crystal, space group, case, method, result
SrSnS₂F(100) surface, P4/nmm, film thickness 3.9 Å, SCAN+rVV10, work function 5.10 eV
WAlN₂(11-20) surface, P3m1, film thickness 7.5 Å, r2SCAN, mean distance to the nearest neighbour 1.880 Å; distance between the film's outermost nuclei 6.331 Å; shortest distance between two atoms 1.776 Å